Computed values

Crystal & Space group & System & Functional & Result \\
\hline
tetragonal CdBeSe2 & I-42d & temperature: 600, bands: hse06, carriers: electrons, doping: 19 & strained cells' stresses (r2SCAN) & longitudinal modulus, as AMSET was given it 103 GPa \\
orthorhombic Mn2CoGe & Imm2 & - & r2SCAN meta-GGA & formation energy -0.1 eV per atom \\
monoclinic Na2MnGeO4 & Pc & - & r2SCAN meta-GGA & bulk modulus 74 GPa \\
C15 yttrium dialuminide & - & - & phonons alone in r2SCAN, at 300 K & mean free path of electrons at 300 K in r2SCAN, with any correction for spin-orbit coupling 7.5 nm; phonon-limited resistivity at 300 K in r2SCAN, with any correction for spin-orbit coupling 28.42 μΩ cm \\
orthorhombic Y2B4C & Immm & - & r2SCAN meta-GGA & formation energy -0.6 eV per atom \\
orthorhombic Ag2PbTe2S & Cmc21 & - & HSE06 hybrid DFT & calculated least direct gap 0.15 eV \\
rhombohedral Ba2Hf7O16(11-23) surface & R-3 & - & r2SCAN meta-GGA & ionization potential 6.3 eV \\
orthorhombic Mg3HgS4 & Pmn21 & - & HSE06 hybrid DFT & calculated least direct gap 3.22 eV \\
orthorhombic Ca2HfO4 & Pbam & - & r2SCAN meta-GGA & density 5.84 g/cm³; energy above competing phases 3 meV/atom; cohesive energy 6.65 eV/atom \\
monoclinic SrMgCl4 & P2/c & temperature: 300 & r2SCAN meta-GGA & lattice thermal conductivity in its best direction at 300 K by the Boltzmann equation in r2SCAN 1.11 W/(m K); mean lattice thermal conductivity with one isotope of each element at 300 K by the Boltzmann equation in r2SCAN 0.92 W/(m K); share of the heat-carrying phonons' scattering that is by four-phonon collisions at 300 K by the Boltzmann equation in r2SCAN 16.0 %; free path beyond which half of the heat is carried at 300 K by the Boltzmann equation in r2SCAN 4.2 nm; lattice thermal conductivity along a at 300 K by the Boltzmann equation in r2SCAN 0.89 W/(m K); lattice thermal conductivity along b at 300 K by the Boltzmann equation in r2SCAN 0.78 W/(m K) \\
MgAlCrO4 spinel & Imma & - & r2SCAN+U & density 4.00 g/cm³; energy above competing phases 2 meV/atom \\
trigonal In2Sb2Te5 & P-3m1 & - & r2SCAN+rVV10 & net magnetic moment 0.0 μB per atom \\
orthorhombic ScTiGe4 & Amm2 & - & r2SCAN meta-GGA & formation energy -0.5 eV per atom \\
orthorhombic lithium metathiogermanate (Li2GeS3) & Cmc21 & - & strained cells' stresses (r2SCAN) & longitudinal modulus, as AMSET was given it 61 GPa \\
RuZn3 & I4/mmm & no spin & r2SCAN meta-GGA & density 9.17 g/cm³; cohesive energy 2.83 eV/atom; states at Fermi level 0.439 per eV per atom \\
monoclinic YNiF5 & C2/c & - & HSE06 hybrid DFT & free path beyond which half of the heat is carried at 300 K by the Boltzmann equation in HSE06 21.2 nm; share of the heat-carrying phonons' scattering that is by four-phonon collisions at 300 K by the Boltzmann equation in HSE06 15.8 % \\
Ni4Al3Ge & R3 & - & r2SCAN meta-GGA & ratio of the second-greatest to the greatest of the three principal plasma energies 0.96; share of sunlight that a flat surface absorbs 47 %; transmittance of daylight through a film 10 nm thick 21.8 %; plasmonic quality −ε1/ε2 at 555 nm 0.00; reflectance at 555 nm 50 %; contrast of the reflectance between polarisations at 555 nm 8 points \\
orthorhombic Ca3MgH2 & Cmcm & - & r2SCAN meta-GGA & resistivity at 300 K 29 μΩ cm \\
orthorhombic Ag2Au3Zn3 & Immm & - & r2SCAN meta-GGA & net magnetic moment 0.0 μB per atom \\
trigonal Hg3SiS2F6 & P-3m1 & - & BSE on r2SCAN & linear dichroism of the F K edge 0.311 Mb; depth of the F K edge's first peak under the conduction band by the Bethe-Salpeter equation -0.1 eV \\
Li5Cu2Fe5O12 & Imm2 & - & HSE06 hybrid DFT & strength of the strongest infrared line in HSE06 2151 km/mol per formula unit; strength per volume of all the infrared lines in HSE06 93.23 km/mol per Å³; share of the strongest infrared line in the strength of all, in HSE06 11 %; highest vibration at Γ, without the longitudinal shift, in HSE06 644 cm⁻¹ \\
tetragonal Ga2SnTe(111) surface & I-42d & - & r2SCAN meta-GGA & surface energy 0.6 J/m² \\
triclinic Ca4RhIn & P-1 & spin-orbit: if heavy & anisotropic Eliashberg theory in r2SCAN & superconducting temperature by anisotropic Eliashberg theory in r2SCAN, with any correction for spin-orbit coupling 0.0 K \\
monoclinic InZr2Te4 & C2/m & - & r2SCAN meta-GGA & bulk modulus 26 GPa \\